First-principles data

When Ba on Hf's site next to W on Hf's site in monoclinic HfO2 (P21/c) (charge +1, spin 1/2, about C1 symmetry, nucleus: Hf with 7 O at 2.00 to 2.79 Å, 2.79 Å from the atom with the most spin) is calculated with HSE06 (remark: a lower, rearranged state exists; the isotropic part lacks core polarization), the ¹⁷⁷Hf Fermi contact hyperfine interaction is -14.4 MHz and the ¹⁷⁷Hf anisotropic hyperfine parameter b (A∥ = a + 2b) is 0.33 MHz.